First-principles data

An O atom (in C2H7HfO3Zn; bonded to H, Hf and Zn) of the adsorbed product of the step Hf-O-H* + ZnEt2 → Hf-O-ZnEt* + C2H6 (earlier: HfCl4 binds at O-H and loses Cl as HCl, then H2O replaces the grafted group's Cl with OH, releasing HCl (three times)) on α-cristobalite SiO2(101) slab with single (Q3) silanols at a coverage of 4.9 nm⁻² (coverage 0.61 per nm²) was studied in r²SCAN+rVV10 (remark: the product may have lower forms), where its bonded O–H distance equals 0.96 Å, its bonded O–Hf distance equals 2.00 Å, its bonded O–Zn distance equals 2.27 Å and its vertical offset Δz from the highest non-H atom of the pre-adsorption surface equals 2.5 Å. Within r²SCAN+rVV10, a surface O atom (bonded to H and Al, and to Ga of the adsorbate; level with the adsorbate-free surface's top heavy atom) beside intact adsorbed GaMe3 on amorphous Al2O3 with a surface OH density of 7.2 nm⁻² (coverage 0.90 per nm²) (remark: one small patch, and a learned potential made the glass; the surface is metastable, as it has a lower form; a bond of the surface opens) is found to have a bonded O–H distance of 0.96 Å, a bonded O–Al distance of 1.78 Å and an O(surface)-Ga(adsorbate) bond distance of 2.06 Å. Within r²SCAN+rVV10, a surface O atom (bonded to H and Hf, and to Zr of the adsorbate; 0.1 Å above the adsorbate-free surface's top heavy atom) beside the adsorbed product of the step O-H* + ZrCl4 → O-ZrCl3* + HCl on surface-hydroxylated m-HfO2(-111) (2.3 OH_t and 2.3 OH_br per nm²) (coverage 0.76 per nm²) (remark: the product may have lower forms) is found to have a bonded O–H distance of 0.96 Å, a bonded O–Hf distance of 2.15 Å and an O(surface)-Zr(adsorbate) bond distance of 2.07 Å.